Simulation summary

interstitial hydrogen near the Al<sub>2</sub>O<sub>3</sub>/Ge(001) heterointerface, 3.9 Å into Ge from interface 1, upper Ge(001)/Al<sub>2</sub>O<sub>3</sub> interface, 2 Ge bonds at q = +1, 1 Ge bonds at q = -1 by TASK (remark: one site in one model; the same calculation in HSE06 missed its lab check) -> effective electron correlation energy, U_eff, of the defect in charge state 0 0.03 eV
the third transition state in the aqueous cleavage of the Si-O bond of Si(OH)2-O in the ring Si(OH)2O(SiH2O)3 (a cluster model of SiO2) by HF with HCl, 3 further explicit waters, etchant at 1 mol/L, its parts already together, associative path; at this point: H transfer by ωB97M-V/SMD//B3LYP-D4 -> Si(central)–O(leaving) Wiberg index 0.39, IAO-derived charge of the silicon center 1.94 e, net atomic charge of the leaving O from IAO population analysis -0.86 e
antipolar o-Hf<sub>0.5</sub>Zr<sub>0.5</sub>O<sub>2</sub> (211) film (Pbca, freestanding, 5 cation layers thick), (hkl) in the 10.0 × 5.2 × 5.1 Å cell setting, Hf/Zr ordered in alternate planes, in-plane ε<sub>xx</sub> = ε<sub>yy</sub> = -3%, no adsorbates by LDA on r2SCAN+rVV10 geometries (remark: not checked against measurements) -> surface energy (mean of both faces, relative to the equally strained crystal) 1.34 J/m^2, energy relative to the unstrained bulk monoclinic (P21/c) phase 419.6 meV per cation, bulk energy change from the unstrained monoclinic (P21/c) phase to the parent crystal at the slab's strain 64.8 meV per cation, magnitude of the vacuum potential step across the slab 0.61 eV
amorphous Al<sub>2</sub>O<sub>3</sub> on an amorphous InGaZnO<sub>4</sub> substrate, O vacancy with added F (charge +1; 0.7 Å into the amorphous Al2O3 from the interface; nearest its centre are F at 0.0 Å, Al at 1.9 Å and Al at 1.9 Å) in a stack by PBEsol on HSE06 geometries (remark: atoms' shifts narrowly missed their lab check; one small model of the interface; includes a wider rearrangement of the stack) -> initial-state ΔBE(O 1s) due to the defect (single atom, higher ΔBE of 2 site types 3.2 Å from defect center) 0.69 eV, initial-state Al 2p BE with the defect minus that without it, for one atom 3.2 Å from the defect center 0.40 eV, initial-state In 3d BE with the defect minus that without it, for one atom 3.4 Å from the defect center 0.42 eV, initial-state Al 2p BE with the defect minus that without it, for one atom 3.4 Å from the defect center 0.19 eV